First-principles data

Task: estimate the r²SCAN + harmonic transition-state theory result for an N vacancy near the interface of Si3N4 on the polar faces of GaN (1.4 Å into the amorphous Si3N4 from interface 2, the N face, (000-1), of GaN against Si3N4, total charge +1, reaction: the N vacancy + H2 → 2 H on its cations) (remark: one path at one site in one model; the bonds that change differ from those named; the reactants have a lower arrangement; only H's modes are counted; no tunnelling; not checked against measurements).
Answer: forward H/D kinetic isotope effect at 125 °C 1.9 and forward H/D kinetic isotope effect at 400 °C 1.8